Calculated properties

| Compound | Symmetry | Method | Result |
|---|---|---|---|
| Y2RhGe | P21/m | DFT-r2SCAN | position of the reflectivity dip 440 nm; reflectivity at the dip 40 % |
| C24H24Cl6Cu2N4O8 | P-1, No. 2 | r2SCAN+rVV10 shifted to the HSE06 gap | photon energy at which the direct absorption coefficient reaches 1 μm⁻¹ 4.30 eV; theoretical blueshift of the absorption onset from the bandgap 0.49 eV; photon energy at which the direct absorption coefficient reaches 10 μm⁻¹ 4.97 eV; α_dir(589 nm) 0.00 per μm; theoretical maximum power conversion efficiency of a 0.5 μm thick solar cell from direct absorption 0.0 % |
| GeOSSr | Pbcm, No. 57 | DFT-r2SCAN | B_0 46 GPa |
| Co5FeTi6 | Cmmm, No. 65 | DFT-r2SCAN | orbital-resolved DOS at E_F for Ti 3d (eV⁻¹ per Ti atom) 0.68; orbital-resolved DOS at E_F for Fe 3d (eV⁻¹ per Fe atom) 0.27; orbital-resolved DOS at E_F for Co 3d (eV⁻¹ per Co atom) 0.20 |
| Al4Ge2W3 | C2, No. 5 | DFT-r2SCAN | average net Bader charge per W atom -1.54 e; average net Bader charge per Al atom 1.59 e; average net Bader charge per Ge atom -0.86 e |
| BaIn6O12Sr2 | P-6, No. 174 | DFT-r2SCAN | average Bader volume of Ba 22.6 Å^3; average Bader volume of Sr 15.2 Å^3; average Bader volume of In 12.0 Å^3; average Bader volume of O 13.5 Å^3 |
| F8In2Mn | C2/m, No. 12 | r2SCAN+U | distance to the convex hull 21 meV/atom; crystal density 4.90 g/cm^3 |
| F2In | C2/m, No. 12 | r2SCAN shifted to the HSE06 gap | RI (long-wavelength limit) 1.81; optical permittivity ε_opt 3.27; refractive index at 589 nm 1.87; long-wavelength Δn 0.204; Δn(589 nm) 0.272; Abbe number 17 |
| FeGa3Sc2 | P-1, No. 2 | DFT-r2SCAN | principal component of the electric field gradient at the iron site 5.45 ×10²¹ V/m²; EFG asymmetry parameter η at the Fe site 0.06 |
| Y2PdPt3Al4 | P-4m2 | DFT-r2SCAN | small-sphere absorption in water over the 400–700 nm range 28 μm²/μm³; small-sphere absorption in water over the 700–1350 nm range 5.3 μm²/μm³ |
| AgCl5LaTl | C2/c, No. 15 | r2SCAN+rVV10 | average net Bader charge per Tl atom 0.77 e; average net Bader charge per Ag atom 0.60 e; average net Bader charge per La atom 2.12 e; average net Bader charge per Cl atom -0.70 e |
| K6BaI8 | Fm-3m | r2SCAN+rVV10 | distance to the convex hull 25 meV/atom; atomisation energy per atom 3.04 eV atom⁻¹; crystal density 3.34 g/cm^3; SOC-corrected formation energy -1.734 eV atom⁻¹ |
| CrSe4U | P2/m, No. 10 | r2SCAN+rVV10 | cell volume per atom 26.0 Å3/atom |
| CuNdSe3Sr | Cmcm, No. 63 | r2SCAN+rVV10 | a-axis electron effective mass 0.35 m₀; electron effective mass along [001] 1.0 m₀; electron effective mass m_e* along the b direction 1.1 m₀ |
| I8Na6Ti | R-3m, No. 166 | r2SCAN+U+rVV10 | effective valence band density of states (300 K) 5.3e+20 cm⁻³; splitting between the top valence band and the next same-spin band 0.00 eV; energy offset to the valence-band maximum of the other spin channel 1.35 eV |
| F6In3V | Pnnm, No. 58 | DFT-HSE06 | max. abs. magnetic moment per V atom (within atomic spheres) 1.53 μB |